Relaxed structures from a DFT study of interstitial Mg at the perfect 60° dislocation in Si (Fd-3m)

They can include metastable forms and reference structures, such as a clean host or a free molecule. Learned potentials proposed many of the starting structures, and made any amorphous part.

The defect in the dipole's cell (MgSi576), relaxed in r2SCAN:
577
Lattice="18.2425 -18.9558 -1.0481 21.6862 18.9558 0.6063 0 0 15.3992" pbc="T T T"
Si 23.806 -0.407 -0.179
Si 25.935 0.46 -0.161
Si 17.628 -2.759 -0.057
Si 19.83 -16.194 0.009
Si 22.112 -15.395 0.022
Si 15.478 -3.595 0.009
Si 22.105 -3.56 -0.028
Si 24.314 -2.741 -0.004
Si 15.492 -15.429 0.062
Si 15.643 -13.078 0.133
Si 22.278 -13.029 0.073
Si 24.551 -12.268 0.115
Si 17.848 -12.246 0.088
Si 17.893 -9.887 0.107
Si 24.596 -9.875 0.114
Si 20.103 -9.082 0.084
Si 13.5 -6.829 0.145
Si 20.049 -6.72 0.055
Si 26.844 -6.654 0.132
Si 15.642 -5.947 0.088
Si 22.261 -5.925 0.056
Si 11.297 -3.176 0.144
Si 13.543 -9.147 0.174
Si 26.851 -9.08 0.175
Si 29.096 -5.77 0.197
Si 29.099 -3.319 0.155
Si 11.343 -9.878 0.34
Si 10.891 -0.928 0.331
Si 31.535 -2.636 0.353
Si 32.24 -0.33 0.437
Si 9.127 -6.14 0.48
Si 38.803 -0.423 0.514
Si 34.513 0.403 0.512
Si 6.911 -6.779 0.601
Si 9.142 -3.854 0.587
Si 34.96 2.735 0.726
Si 4.984 -2.741 0.754
Si 30.804 3.842 0.886
Si 33.031 6.772 0.876
Si 5.43 -0.406 0.968
Si 7.705 0.312 1.038
Si 1.148 0.421 0.974
Si 30.816 6.13 0.992
Si 8.399 2.62 1.135
Si 28.597 9.871 1.136
Si 29.059 0.908 1.162
Si 28.647 3.161 1.315
Si 10.842 3.287 1.345
Si 10.842 5.739 1.301
Si 26.437 6.823 1.321
Si 13.089 9.049 1.325
Si 26.397 9.142 1.297
Si 24.297 13.075 1.344
Si 17.676 5.914 1.432
Si 24.293 5.946 1.385
Si 13.094 6.626 1.367
Si 19.886 6.715 1.426
Si 19.834 9.078 1.397
Si 15.34 9.861 1.375
Si 22.044 9.887 1.368
Si 22.09 12.246 1.391
Si 15.387 12.256 1.372
Si 17.659 13.022 1.411
Si 24.449 15.426 1.415
Si 15.623 2.726 1.497
Si 22.306 2.753 1.535
Si 17.83 3.549 1.514
Si 24.453 3.593 1.466
Si 17.826 15.389 1.462
Si 20.11 16.193 1.472
Si 13.976 -0.456 1.677
Si 20.534 -0.411 1.73
Si 16.115 0.389 1.666
Si 22.709 0.411 1.738
Si 27.192 -0.297 1.757
Si 18.764 -15.393 1.945
Si 18.757 -3.566 1.884
Si 14.377 -2.806 1.929
Si 20.941 -2.757 1.875
Si 16.53 -16.234 1.967
Si 18.935 -13.033 2.002
Si 21.172 -12.233 1.998
Si 21.222 -9.866 2.009
Si 16.798 -9.094 2.037
Si 23.46 -9.078 2.028
Si 16.739 -6.741 2.014
Si 23.421 -6.699 1.993
Si 18.923 -5.925 1.972
Si 25.656 -5.885 2.032
Si 12.364 -3.904 2.048
Si 25.543 -3.5 1.953
Si 27.783 -2.614 2.01
Si 14.583 -12.259 2.066
Si 14.614 -9.922 2.095
Si 27.974 -9.925 2.119
Si 30.229 -6.625 2.147
Si 12.436 -6.186 2.123
Si 32.516 -5.883 2.246
Si 10.239 -9.16 2.303
Si 32.639 -3.497 2.284
Si 34.982 -2.76 2.347
Si 31.187 0.712 2.261
Si 10.23 -6.86 2.365
Si 35.504 -0.431 2.436
Si 5.862 -5.958 2.549
Si 8.122 -2.948 2.547
Si 37.772 0.387 2.453
Si 5.934 -3.631 2.647
Si 33.967 3.616 2.668
Si 10.844 -0.896 2.776
Si 31.762 2.938 2.753
Si 34.063 5.946 2.772
Si 2.187 -0.392 2.9
Si 4.475 0.411 2.938
Si 8.566 -0.666 2.959
Si 4.954 2.747 2.995
Si 29.72 6.83 2.967
Si 29.7 9.134 3.03
Si 7.3 3.467 3.062
Si 7.421 5.857 3.096
Si 27.551 6.058 3.225
Si 9.709 6.597 3.202
Si 11.961 9.897 3.228
Si 25.307 9.942 3.218
Si 12.15 2.624 3.325
Si 27.642 3.734 3.343
Si 14.287 5.874 3.311
Si 16.52 6.693 3.344
Si 23.187 6.743 3.307
Si 16.481 9.073 3.309
Si 23.133 9.095 3.286
Si 18.718 9.864 3.323
Si 18.768 12.232 3.334
Si 25.341 12.268 3.255
Si 21.008 13.036 3.328
Si 25.556 2.805 3.404
Si 14.397 3.492 3.387
Si 21.175 3.566 3.441
Si 21.006 5.924 3.356
Si 21.181 15.396 3.388
Si 23.425 16.227 3.37
Si 12.69 0.306 3.504
Si 18.993 2.752 3.46
Si 17.224 -0.421 3.634
Si 19.387 0.405 3.628
Si 23.925 -0.388 3.681
Si 26.089 0.495 3.68
Si 22.111 -3.551 3.822
Si 17.638 -2.764 3.8
Si 24.326 -2.735 3.847
Si 19.825 -16.192 3.86
Si 15.476 -15.427 3.899
Si 22.106 -15.389 3.872
Si 22.275 -13.024 3.922
Si 17.847 -12.246 3.936
Si 20.104 -9.08 3.933
Si 20.052 -6.715 3.901
Si 15.642 -5.954 3.944
Si 22.265 -5.918 3.903
Si 15.49 -3.599 3.854
Si 11.22 -2.996 3.857
Si 15.637 -13.073 3.971
Si 24.547 -12.264 3.962
Si 17.893 -9.886 3.956
Si 24.595 -9.872 3.961
Si 26.85 -9.076 4.022
Si 13.513 -6.869 4.05
Si 26.84 -6.651 3.98
Si 29.089 -5.765 4.042
Si 29.082 -3.313 3.993
Si 13.547 -9.18 4.053
Si 11.34 -9.902 4.195
Si 31.505 -2.641 4.19
Si 32.072 -0.309 4.203
Si 9.136 -6.094 4.318
Si 34.411 0.409 4.326
Si 6.922 -6.752 4.442
Si 9.134 -3.795 4.412
Si 38.801 -0.425 4.368
Si 5.01 -2.742 4.621
Si 34.935 2.735 4.559
Si 33.021 6.745 4.733
Si 1.128 0.424 4.818
Si 30.807 3.787 4.759
Si 5.533 -0.418 4.859
Si 30.806 6.086 4.854
Si 7.878 0.292 4.976
Si 8.434 2.627 4.995
Si 28.601 9.895 4.979
Si 26.426 6.865 5.118
Si 26.395 9.175 5.119
Si 10.857 3.297 5.203
Si 10.848 5.747 5.155
Si 24.293 5.962 5.224
Si 13.098 6.635 5.215
Si 13.088 9.06 5.173
Si 19.834 9.078 5.25
Si 15.342 9.86 5.227
Si 22.045 9.887 5.221
Si 22.092 12.247 5.245
Si 15.389 12.252 5.226
Si 24.303 13.07 5.206
Si 15.613 2.725 5.345
Si 28.713 2.997 5.292
Si 24.443 3.613 5.308
Si 17.673 5.912 5.283
Si 19.885 6.713 5.279
Si 17.66 13.019 5.263
Si 17.828 15.384 5.314
Si 24.466 15.425 5.28
Si 20.109 16.191 5.323
Si 22.303 2.762 5.376
Si 17.827 3.545 5.364
Si 13.844 -0.501 5.499
Si 16.011 0.378 5.501
Si 20.559 -0.407 5.562
Si 22.723 0.42 5.552
Si 18.766 -3.566 5.739
Si 20.95 -2.755 5.727
Si 27.241 -0.322 5.665
Si 16.513 -16.228 5.812
Si 18.755 -15.395 5.795
Si 23.418 -6.701 5.843
Si 18.933 -5.925 5.822
Si 12.291 -3.735 5.811
Si 25.542 -3.507 5.807
Si 14.379 -2.809 5.766
Si 18.93 -13.035 5.853
Si 14.6 -12.273 5.922
Si 21.17 -12.235 5.85
Si 21.22 -9.867 5.86
Si 16.804 -9.092 5.888
Si 23.458 -9.081 5.878
Si 16.749 -6.737 5.865
Si 12.388 -6.06 5.939
Si 25.653 -5.89 5.886
Si 27.785 -2.636 5.87
Si 14.632 -9.947 5.955
Si 27.974 -9.918 5.967
Si 30.226 -6.615 5.995
Si 10.243 -9.142 6.143
Si 32.512 -5.874 6.093
Si 32.638 -3.484 6.123
Si 10.221 -6.839 6.205
Si 34.979 -2.754 6.192
Si 31.371 0.657 6.215
Si 35.458 -0.418 6.254
Si 37.747 0.394 6.289
Si 29.087 0.894 6.346
Si 5.88 -5.953 6.404
Si 8.184 -2.948 6.421
Si 5.978 -3.622 6.512
Si 34.01 3.623 6.53
Si 31.822 2.936 6.62
Si 34.079 5.95 6.626
Si 2.166 -0.388 6.728
Si 4.435 0.423 6.747
Si 4.953 2.752 6.837
Si 29.712 6.853 6.806
Si 8.768 -0.723 6.917
Si 7.3 3.482 6.902
Si 7.42 5.868 6.942
Si 29.703 9.154 6.872
Si 27.505 6.184 7.045
Si 27.575 3.902 7.109
Si 9.709 6.605 7.05
Si 23.139 9.095 7.138
Si 11.961 9.905 7.078
Si 25.325 9.918 7.078
Si 25.359 12.255 7.111
Si 12.152 2.593 7.183
Si 25.552 2.826 7.229
Si 14.393 3.484 7.239
Si 14.283 5.868 7.161
Si 21.014 5.922 7.207
Si 16.516 6.689 7.195
Si 23.197 6.743 7.158
Si 16.478 9.069 7.16
Si 18.714 9.861 7.174
Si 18.764 12.229 7.187
Si 21.002 13.033 7.179
Si 21.172 15.393 7.238
Si 23.41 16.232 7.213
Si 18.998 2.752 7.309
Si 21.181 3.563 7.292
Si 17.224 -0.416 7.448
Si 12.753 0.279 7.427
Si 23.834 -0.391 7.52
Si 19.4 0.406 7.455
Si 25.961 0.493 7.481
Si 17.629 -2.758 7.642
Si 19.829 -16.194 7.708
Si 22.112 -15.395 7.722
Si 15.479 -3.594 7.708
Si 22.116 -3.551 7.675
Si 24.327 -2.726 7.697
Si 15.491 -15.426 7.767
Si 15.644 -13.076 7.833
Si 22.278 -13.028 7.772
Si 24.551 -12.267 7.815
Si 17.849 -12.243 7.789
Si 17.895 -9.884 7.807
Si 24.596 -9.873 7.813
Si 20.106 -9.078 7.784
Si 13.5 -6.83 7.845
Si 20.054 -6.715 7.754
Si 26.843 -6.649 7.832
Si 15.643 -5.947 7.788
Si 22.266 -5.918 7.756
Si 29.099 -3.309 7.85
Si 11.297 -3.176 7.843
Si 13.543 -9.148 7.873
Si 26.851 -9.076 7.875
Si 29.093 -5.761 7.9
Si 11.343 -9.879 8.039
Si 10.891 -0.928 8.031
Si 31.533 -2.644 8.051
Si 32.231 -0.345 8.128
Si 9.127 -6.139 8.18
Si 38.796 -0.419 8.211
Si 34.5 0.403 8.223
Si 6.911 -6.778 8.3
Si 9.142 -3.854 8.287
Si 34.958 2.737 8.426
Si 4.984 -2.741 8.454
Si 30.804 3.842 8.58
Si 33.031 6.77 8.575
Si 5.431 -0.406 8.668
Si 7.706 0.313 8.738
Si 1.143 0.422 8.671
Si 30.815 6.13 8.692
Si 29.035 0.932 8.79
Si 8.4 2.621 8.834
Si 28.597 9.872 8.834
Si 28.643 3.176 9.016
Si 10.842 3.289 9.043
Si 10.841 5.741 8.999
Si 26.437 6.825 9.023
Si 13.085 9.057 9.02
Si 26.397 9.144 8.999
Si 24.297 13.074 9.045
Si 17.676 5.915 9.131
Si 24.293 5.95 9.083
Si 13.093 6.632 9.062
Si 19.887 6.714 9.126
Si 19.834 9.077 9.098
Si 15.34 9.862 9.076
Si 22.045 9.885 9.07
Si 22.091 12.244 9.092
Si 15.384 12.256 9.075
Si 17.657 13.024 9.114
Si 24.45 15.426 9.116
Si 15.623 2.726 9.196
Si 22.308 2.755 9.233
Si 17.831 3.55 9.212
Si 24.453 3.599 9.156
Si 17.823 15.392 9.165
Si 20.107 16.195 9.175
Si 13.976 -0.456 9.375
Si 20.542 -0.408 9.428
Si 27.176 -0.292 9.439
Si 16.115 0.39 9.364
Si 22.718 0.414 9.431
Si 18.767 -15.39 9.644
Si 18.759 -3.563 9.583
Si 14.377 -2.806 9.628
Si 20.944 -2.755 9.574
Si 16.536 -16.231 9.667
Si 18.938 -13.031 9.702
Si 21.174 -12.23 9.698
Si 21.224 -9.863 9.708
Si 16.799 -9.093 9.737
Si 23.462 -9.076 9.727
Si 16.74 -6.74 9.713
Si 23.425 -6.695 9.693
Si 18.925 -5.923 9.67
Si 25.661 -5.887 9.738
Si 12.363 -3.905 9.747
Si 25.551 -3.497 9.657
Si 27.806 -2.612 9.722
Si 14.583 -12.258 9.766
Si 14.615 -9.921 9.794
Si 27.973 -9.929 9.817
Si 30.225 -6.636 9.845
Si 12.435 -6.187 9.822
Si 32.507 -5.887 9.949
Si 10.238 -9.161 10.002
Si 32.634 -3.502 9.98
Si 34.976 -2.751 10.049
Si 31.196 0.724 9.954
Si 10.229 -6.861 10.065
Si 35.515 -0.428 10.134
Si 5.862 -5.958 10.249
Si 8.122 -2.948 10.247
Si 37.776 0.39 10.154
Si 5.934 -3.631 10.347
Si 33.97 3.615 10.37
Si 10.844 -0.896 10.476
Si 31.757 2.953 10.462
Si 34.062 5.947 10.472
Si 2.187 -0.392 10.596
Si 4.474 0.411 10.636
Si 8.566 -0.666 10.659
Si 4.954 2.746 10.694
Si 29.718 6.831 10.666
Si 29.698 9.135 10.73
Si 7.299 3.466 10.761
Si 7.42 5.856 10.796
Si 27.55 6.057 10.929
Si 9.708 6.594 10.901
Si 11.96 9.892 10.929
Si 25.307 9.941 10.919
Si 12.15 2.624 11.024
Si 27.638 3.73 11.044
Si 14.286 5.876 11.007
Si 16.519 6.692 11.044
Si 23.188 6.736 11.009
Si 16.48 9.072 11.009
Si 23.134 9.09 10.988
Si 18.717 9.863 11.023
Si 18.768 12.231 11.034
Si 25.341 12.268 10.955
Si 21.007 13.035 11.027
Si 25.549 2.807 11.098
Si 14.396 3.494 11.085
Si 21.173 3.564 11.139
Si 21.005 5.922 11.057
Si 21.181 15.395 11.087
Si 23.424 16.228 11.069
Si 12.69 0.306 11.203
Si 18.992 2.751 11.159
Si 17.224 -0.421 11.332
Si 19.387 0.405 11.323
Si 23.908 -0.395 11.379
Si 26.071 0.498 11.376
Si 22.109 -3.553 11.52
Si 17.636 -2.764 11.498
Si 24.324 -2.738 11.545
Mg 29.246 -0.493 11.502
Si 19.828 -16.192 11.558
Si 15.495 -15.409 11.6
Si 22.106 -15.39 11.571
Si 22.274 -13.027 11.621
Si 17.854 -12.238 11.635
Si 20.107 -9.077 11.632
Si 20.053 -6.714 11.6
Si 15.642 -5.954 11.643
Si 22.267 -5.919 11.603
Si 15.489 -3.599 11.553
Si 11.219 -2.997 11.557
Si 15.647 -13.061 11.671
Si 24.544 -12.27 11.662
Si 17.896 -9.881 11.655
Si 24.589 -9.881 11.661
Si 26.843 -9.094 11.722
Si 13.513 -6.869 11.749
Si 26.825 -6.682 11.684
Si 29.076 -3.383 11.696
Si 13.546 -9.18 11.753
Si 29.079 -5.844 11.764
Si 11.34 -9.902 11.894
Si 31.503 -2.642 11.885
Si 32.152 -0.3 11.894
Si 9.135 -6.094 12.017
Si 34.483 0.447 12.042
Si 6.921 -6.753 12.142
Si 9.133 -3.796 12.111
Si 38.809 -0.43 12.063
Si 5.009 -2.743 12.32
Si 34.961 2.761 12.262
Si 33.021 6.745 12.434
Si 1.131 0.427 12.514
Si 30.802 3.794 12.465
Si 5.531 -0.418 12.558
Si 30.804 6.093 12.556
Si 7.876 0.291 12.676
Si 8.433 2.627 12.695
Si 28.6 9.894 12.679
Si 26.425 6.86 12.821
Si 26.393 9.172 12.82
Si 10.856 3.295 12.902
Si 10.847 5.745 12.854
Si 24.295 5.95 12.929
Si 13.097 6.631 12.914
Si 13.089 9.054 12.872
Si 19.834 9.076 12.949
Si 15.341 9.857 12.926
Si 22.045 9.885 12.921
Si 15.389 12.249 12.925
Si 22.092 12.245 12.943
Si 24.303 13.071 12.905
Si 15.612 2.726 13.043
Si 28.715 2.986 12.993
Si 24.442 3.594 13.014
Si 17.672 5.91 12.983
Si 19.884 6.711 12.979
Si 17.658 13.017 12.961
Si 17.826 15.382 13.009
Si 24.465 15.425 12.979
Si 20.106 16.19 13.02
Si 22.297 2.757 13.077
Si 17.826 3.543 13.063
Si 13.844 -0.501 13.198
Si 16.011 0.378 13.199
Si 20.548 -0.412 13.259
Si 22.71 0.415 13.25
Si 18.762 -3.569 13.437
Si 20.945 -2.758 13.424
Si 27.206 -0.331 13.407
Si 16.52 -16.23 13.51
Si 18.759 -15.396 13.493
Si 21.17 -12.236 13.549
Si 23.415 -6.706 13.543
Si 18.932 -5.926 13.522
Si 12.291 -3.736 13.51
Si 25.53 -3.52 13.504
Si 14.378 -2.809 13.465
Si 18.932 -13.036 13.552
Si 14.601 -12.272 13.621
Si 21.219 -9.869 13.559
Si 16.804 -9.092 13.588
Si 23.457 -9.086 13.578
Si 16.748 -6.738 13.564
Si 12.387 -6.061 13.638
Si 25.651 -5.9 13.587
Si 27.781 -2.663 13.577
Si 14.632 -9.946 13.655
Si 27.976 -9.923 13.667
Si 30.235 -6.645 13.71
Si 10.241 -9.143 13.843
Si 32.513 -5.875 13.789
Si 32.637 -3.48 13.827
Si 10.221 -6.84 13.904
Si 34.985 -2.75 13.887
Si 31.388 0.653 13.905
Si 35.496 -0.422 13.962
Si 37.767 0.386 13.987
Si 5.879 -5.953 14.104
Si 8.183 -2.948 14.12
Si 29.088 0.892 14.095
Si 5.978 -3.623 14.211
Si 34.012 3.625 14.232
Si 31.821 2.94 14.321
Si 34.078 5.952 14.328
Si 2.165 -0.387 14.426
Si 4.434 0.423 14.446
Si 4.954 2.752 14.536
Si 29.71 6.852 14.509
Si 8.767 -0.723 14.616
Si 7.3 3.481 14.602
Si 7.42 5.866 14.641
Si 29.701 9.153 14.571
Si 27.505 6.172 14.744
Si 27.574 3.886 14.814
Si 9.709 6.601 14.751
Si 23.139 9.092 14.838
Si 11.968 9.889 14.783
Si 25.324 9.918 14.778
Si 25.358 12.255 14.81
Si 12.152 2.592 14.883
Si 25.553 2.807 14.943
Si 14.393 3.483 14.939
Si 14.282 5.867 14.862
Si 21.013 5.921 14.908
Si 16.515 6.687 14.895
Si 23.196 6.738 14.859
Si 16.478 9.067 14.859
Si 18.714 9.861 14.872
Si 18.764 12.228 14.884
Si 21.002 13.033 14.877
Si 21.173 15.393 14.934
Si 23.409 16.233 14.911
Si 18.994 2.75 15.009
Si 21.177 3.56 14.994
Si 17.22 -0.417 15.148
Si 12.753 0.279 15.127
Si 19.395 0.403 15.155
